First-principles data

[HSE06 (Psi4)] the insertion of AlI into H3Ge-SH: well depth of the reactant complex = 22.63 kJ mol⁻¹, insertion barrier ΔE‡ = 52.62 kJ mol⁻¹, reaction energy E_rxn = -160.49 kJ mol⁻¹
[PET-MAD (a learned potential)] O/Al(111) (ε = +5%): E_ads(O) at 1/4 ML = -5.41 eV, adsorption energy of oxygen on increasing the coverage from 1/4 to 1/2 ML = -5.84 eV, differential O adsorption energy from 1/2 to 1 ML = -6.37 eV, frequency of the oxygen vibration normal to the surface at 1/4 ML coverage = 356 cm⁻¹
[r2SCAN (VASP)] O/Fe(110) (ε = -4.5%): E_ads(O) at 1/4 ML = -3.57 eV, adsorption energy of oxygen on increasing the coverage from 1/4 to 1/2 ML = -1.91 eV, differential O adsorption energy from 1/2 to 1 ML = -1.09 eV, change in work function at a coverage of 1/4 monolayer = 0.14 eV, frequency of the oxygen vibration normal to the surface at 1/4 ML coverage = 502 cm⁻¹
[kinetic Monte Carlo on the mean of r2SCAN and BEEF-vdW] O/Ti(0001) system after a total O2 exposure of 10 L at T = 450 K: surface coverage of O atoms = 0.49 ML